Computed values

With HSE, we obtain for Al4Ti2La (I4/mmm) an elastic tensor component C33 of 154.9 GPa, an elastic tensor component C44 of 38.39 GPa, an isotropic Poisson ratio (VRH) of 0.263, a longitudinal acoustic velocity (polycrystalline average) of 6.223 km/s, a v_t (polycrystal) of 3.528 km/s and a θ_D^el of 435.4 K. Calculations on SnGaV4C2 (P-6m2) with GGA-PBEsol yield an elastic tensor component C33 of 305.0 GPa, an elastic tensor component C44 of 124.7 GPa, an isotropic Poisson ratio (VRH) of 0.243, a longitudinal acoustic velocity (polycrystalline average) of 6.863 km/s, a v_t (polycrystal) of 3.997 km/s and a θ_D^el of 571.7 K. With GGA-PBEsol, we obtain for Ni6GeSi2 (P-62m) an elastic tensor component C33 of 203.4 GPa, an elastic tensor component C44 of 103.1 GPa, an isotropic Poisson ratio (VRH) of 0.341, a longitudinal acoustic velocity (polycrystalline average) of 6.154 km/s, a v_t (polycrystal) of 3.023 km/s and a θ_D^el of 454.8 K. Calculations on Al4N3P (P3m1) with GGA-PBEsol yield an elastic tensor component C33 of 278.6 GPa, an elastic tensor component C44 of 63.33 GPa, an isotropic Poisson ratio (VRH) of 0.288, a H_V (empirical estimate) of 11.22 GPa, a longitudinal acoustic velocity (polycrystalline average) of 9.114 km/s and a v_t (polycrystal) of 4.969 km/s. Calculations on Sn3NO4F3 (R3) with GGA-PBEsol yield an elastic tensor component C33 of 36.16 GPa, an elastic tensor component C44 of 2.37 GPa, an isotropic Poisson ratio (VRH) of 0.351, a longitudinal acoustic velocity (polycrystalline average) of 2.088 km/s, a v_t (polycrystal) of 1.002 km/s and a θ_D^el of 129.5 K. Calculations on Ta2Mo2CN (P-3m1) with HSE yield an elastic tensor component C33 of 482.7 GPa, an elastic tensor component C44 of 120.7 GPa, an isotropic Poisson ratio (VRH) of 0.308, a longitudinal acoustic velocity (polycrystalline average) of 6.053 km/s, a v_t (polycrystal) of 3.189 km/s and a θ_D^el of 452.5 K. Calculations on Ta2K3PO9 (P-3m1) with GGA-PBEsol yield an elastic tensor component C33 of 393.4 GPa, an elastic tensor component C44 of 149.1 GPa, an isotropic Poisson ratio (VRH) of 0.223, a longitudinal acoustic velocity (polycrystalline average) of 7.863 km/s, a v_t (polycrystal) of 4.694 km/s and a θ_D^el of 692.6 K. Calculations on La3Cd2 (I4/mmm) with HSE yield an elastic tensor component C33 of 43.46 GPa, an elastic tensor component C44 of 28.69 GPa, an isotropic Poisson ratio (VRH) of 0.261, a longitudinal acoustic velocity (polycrystalline average) of 3.086 km/s, a v_t (polycrystal) of 1.754 km/s and a θ_D^el of 182.3 K.